Compound, Space group, System, Theory, Remark, Result
O-deficient site (V_O) with added Cl close to the a-HfO2/a-In2O3 interface, -, 5.4 angstroms inside the HfO2 (amorphous) from interface 1, HISS, one site in one model; not checked against measurements, "dissociation energy for release of a free Cl atom, defect charge q = +1 in both initial and final states 4.85 eV"
"lone Ru adatom at an A step (square microfacet) of Ru(0001), with Ti at every third step-edge site", -, -, transition-state theory on RPBE with PBEsol's prefactor, "the same calculation in r2SCAN+rVV10 missed its lab check on barriers; the adatom is metastable, as it's lower once it enters or rearranges the surface; the added element's arrangement is assumed", terrace diffusion hop rate per path at 25 °C 3.0 s⁻¹; terrace diffusion hop rate per path at 100 °C 800 s⁻¹; terrace diffusion hop rate per path at 250 °C 460000 s⁻¹; terrace diffusion hop rate per path at 400 °C 1.5e+07 s⁻¹
gas-phase MoFCl2 fragmenting into MoFCl and atomic chlorine, -, -, CCSD(T)//ωB97X-D3(BJ), not checked against measurements, BDE(0 K) 4.03 eV
the reaction CH3NH* → CH3N* + H* on Si-terminated NbSi2(10-12), -, -, RPBE//rev-vdW-DF2, -, activation energy from the adsorbed reactant 1.32 eV
HfCl4 on fluorinated α-Al2O3(0001) (5.1 terminal and 5.1 bridging F per nm²), -, "undissociated, 0.73 molecules/nm²", r²SCAN+rVV10, -, "adsorbate charge state from Bader charge analysis (net charge, electron gain negative) 0.02 e; vacuum-level change caused by the adsorbate -0.56 eV"
diamond (C), -, Al_i center, r2SCAN, -, "r_min(Al–C), charge state q = +2 1.69 Å; r_min(Al–C), charge state q = +1 1.72 Å; r_min(Al–C), charge state q = 0 1.81 Å; r_min(Al–C), charge state q = -1 1.76 Å; r_min(Al–C), charge state q = -2 1.77 Å"
initially clean anatase TiO2(101) after adsorption of 7.8 HF/nm², -, 1.16 nm² slab cell, rev-vdW-DF2//r²SCAN+rVV10, "a rebuilt layer, which a real surface needn't reach", "ΔV_vac relative to the unmodified surface, referenced to the bulk-like potential in the slab interior 0.32 eV"
L12 ScPt3, "Pm-3m, No. 221", r2SCAN-relaxed structure, PBEsol, -, "ρ₀ × λ, isotropic constant electron mean free path 10.3 ×10⁻¹⁶ Ω m²"
α-cristobalite SiO2(101) with 4.9 Si-CH3 per nm², -, "etch step (*O)3Si(CH3) + H2O(g) → (*O)3Si(OH) + CH4(g) (H2O replacing CH3), 1.63 nm² cell", HSE06-D3(BJ)//r²SCAN+rVV10 with a CCSD(T) cluster correction, not checked against measurements, E_ads of the reactant (negative if bound) -0.30 eV; relative energy of the separated products (separated reactants = 0) -1.18 eV; E(adsorbed products) − E(separated reactants) -1.28 eV; desorption energy E_des of the volatile product 0.10 eV
adsorbate-free Mo(110), -, "surface Mo atom (bonded to H and 10 Mo, and to C and Al of the adsorbate; 0.1 Å above the adsorbate-free surface's top heavy atom) beside the adsorbed product of the step AlMe2* → AlMe* + Me* (earlier: AlMe3 monomer dissociates at its bond to Me), at a coverage of 0.89/nm²", PBEsol ΔSCF on r²SCAN+rVV10 geometries, "its lab check passed, but had no case like this; the product may have lower forms", molybdenum 3d5/2 electron binding energy below the Fermi level after calibration against a single experimental peak 227.72 eV; binding energy offset of the molybdenum 3d5/2 photoemission peak from the substrate's own peak -0.18 eV
polar orthorhombic (Pca21) ZrO2 with Gd on 6.25% of the cation sites and compensating vacancies on 1.56% of the O sites, -, "(001) film at -1% biaxial strain, one quasi-random Zr30Gd2O63 cell, single domain, axis 1 the long one and 3 along the polarization as counted from fluorite", r²SCAN+rVV10, not checked against measurements, elastic stiffness C44 74 GPa; elastic stiffness C55 80 GPa; elastic stiffness C66 118 GPa
low-density amorphous InGaZnO4 (5.53 g/cm³), -, "O atom (bonded to 2 Ga and 1 Zn at 1.83 to 1.92 Å), quenched sample no. 2, free of defects", LAK on r²SCAN geometries, such values missed their lab check; a learned potential made the glass, ¹⁷O quadrupolar coupling constant C_Q 5.67 MHz
gas-phase dissociative ionization e⁻ + HfEt(NMe2)3 → HfEt(NMe2)2 + NMe2⁺ + 2 e⁻, -, -, ωB97M-V//ωB97X-D3(BJ), "not checked against measurements; a ground state's spin is unsure; the ion is taken intact, though it has a lower isomer", "Eth (thermochemical, 0 K) 13.10 eV"
gas-phase dissociation GeCl(OEt) → Ge(OEt) + Cl, -, -, PBE0-D3(BJ)//ωB97X-D3(BJ), not checked against measurements, BDE(0 K) 4.29 eV
polar o-phase (Pca21) Hf0.5Zr0.5O2 (101) film with 8 layers of metal ions and vacuum on both sides, -, "polar axis c, Hf and Zr in alternate planes, with 1 × (O replaced by N on the positive face and H⁺ added on the negative face) per 37 Å² cell", PBEsol on r²SCAN+rVV10 geometries, not checked against measurements, "surface energy per unit area (mean of both faces, relative to the crystal and free NH3 and H2O at 0 K) 1.92 J/m^2; energy with respect to the bulk monoclinic (P21/c) phase and isolated NH3 and H2O molecules at 0 K 606.5 meV per cation; E_rel of the parent crystal (reference: bulk monoclinic P21/c) 55.2 meV per cation; energy change relative to the clean slab per surface charge pair added, with NH3 uptake and H2O release (negative if favourable) 0.406 eV"
ordered Ge0.25Si0.75, "P-4m2, No. 115", "Mg_Ge center, alloy with an ordered atomic arrangement", r²SCAN with HSE06 band edges, this method missed its lab check, (-1/0) level relative to the valence band maximum 0.25 eV; (-1/0) level's depth below the conduction band minimum 0.68 eV
dissociation of adsorbed CH3C(N)NH2 into adsorbed CH3C(N)NH and H on Co(0001), -, -, rev-vdW-DF2, not checked against measurements, "surface reaction energy ΔE, each adsorbate in its own cell -0.11 eV"
InGaZnO4 (R3m) with Al on 11.1% of the Zn sites (1.4×10²¹ cm⁻³), -, "crystal with Ga and Zn in separate layers, periodic array of neutral dopants, at the undoped r2SCAN lattice, no spin-orbit coupling", LAK on r²SCAN geometries, not checked against measurements, folding-corrected band slope dE/dk at the Fermi surface relative to the undoped band's 0.99; Bloch spectral weight of the unfolded band at the Fermi level EF 99 %; site-projected band weight on Al (Fermi surface) 0.4 %; wavefunction weight of the undoped band on the replaced atom at kF 0.9 %
gas-phase dissociative electron attachment e⁻ + 1-C4H8 → CH2CHCH2CH2 + H⁻, -, parent molecule: 1-butene, CCSD(T)//ωB97X-D3(BJ), not checked against measurements, "Eth (thermochemical, 0 K) 3.57 eV"
gas-phase dissociation ZrCpF3⁻ → ZrCpF2 + F⁻, -, -, ωB97M-V//ωB97X-D3(BJ), not checked against measurements, 0 K dissociation energy 3.29 eV
a-Si3N4 with an areal density of 4.3 per nm² for NH2 and 4.3 per nm² for NH, -, "reaction EtOH → OEt* + H* (by O-H scission, opening one of the surface's Si-N bonds; EtOH = ethanol), in-plane cell area 1.16 nm²", r²SCAN+rVV10, one patch of a glass that a learned potential made; the slab has a lower form, H–N separation at the saddle point for the bond that forms 1.02 Å; O–Si separation at the saddle point for the bond that forms 2.41 Å; O–H separation at the saddle point for the bond that breaks 1.87 Å; N–Si separation at the saddle point for the bond that breaks 1.90 Å; lower bound on the imaginary frequency of the transition state 167 cm-1; zero-point energy of the transition state less that of the separated reactants 0.02 eV
amorphous In-Ga-Zn-O (In:Ga:Zn = 1:3:2), -, "O atom (neighbours Ga at 1.91 Å (which has 5 O), Zn at 1.94 Å (4 O), In at 2.02 Å (5 O)), sample 1, generated by quenching, no defect introduced, smeared by 1 eV, energy axis anchored to the peak position measured for ZnO", r²SCAN with half a core hole, not checked against measurements; a learned potential made the glass, cross section at the 1st of 2 maxima in the O K-edge NEXAFS spectrum 0.90 Mb; maximum cross-section σ_max of O K-edge absorption peak 2 of 2 1.02 Mb
NbAs, "I41md, No. 109", "self-supporting film (orientation (001), thickness 1.77 nm), 12 atomic planes, different top and bottom terminations (top: Nb), ordered array of 8.3 N adatoms per nm² on the upper surface, at 300 K, current flow in the better-conducting in-plane ⟨100⟩ direction", PBEsol + non-self-consistent spin-orbit coupling on rescaled r²SCAN geometries, not checked against measurements, ballistic-limit G/W (chemical potential shift Δμ = -0.2 eV) 9.79 G₀/nm; ballistic-limit G/W (chemical potential shift Δμ = -0.1 eV) 9.31 G₀/nm; ballistic-limit G/W (chemical potential shift Δμ = +0.1 eV) 5.30 G₀/nm; ballistic-limit G/W (chemical potential shift Δμ = +0.2 eV) 4.67 G₀/nm
gas-phase electron-impact dissociative ionization TiOBr + e⁻ → O⁺ + TiBr + 2e⁻, -, -, CCSD(T)//ωB97X-D3(BJ), not checked against measurements; a large triples correction, "Eth (thermochemical, 0 K) 20.77 eV"